r2SCAN predicts that the (001) surface of PtGa in P213 (7.5 Å film) has a specific surface energy of 1.12 J/m2.
PET-OMAD-S (machine-learned potential) predicts that a (10-10) slab of hexagonal ordered CdS0.5Se0.5 in #186 (11.0 Å thick) has a specific surface energy of 0.42 J/m2.
PBE predicts that a (11-20) slab of rhombohedral ordered Mg0.5Zn0.5O in #166 (9.1 Å thick) has a specific surface energy of 1.69 J/m2.
PBEsol gives the (100) surface of Mg2Ti3O8 in C2/m (4.9 Å film) (remark: doubtful: it includes the strain energy of another functional's geometry) a specific surface energy of 0.80 J/m2.
TPSS predicts that the (001) surface of TiO2 in Pnma (13.5 Å film) (remark: doubtful: it includes the strain energy of another functional's geometry) has a specific surface energy of 0.68 J/m2. When TiO2 (rutile, P42/mnm) is measured, the mean surface energy is 2.2 J/m² (surface enthalpy).
PBE predicts that a (100) slab of orthorhombic TiVGe2 in #44 (8.0 Å thick) (remark: doubtful: it includes the strain energy of another functional's geometry) has a specific surface energy of 1.56 J/m2.
PET-OMAD-S (machine-learned potential) gives a (010) slab of orthorhombic Hf2CN in #59 (4.6 Å thick) a specific surface energy of 1.71 J/m2.
PBE predicts that a (110) slab of zinc-blende aluminum antimonide (4.4 Å thick) has a specific surface energy of 0.46 J/m2.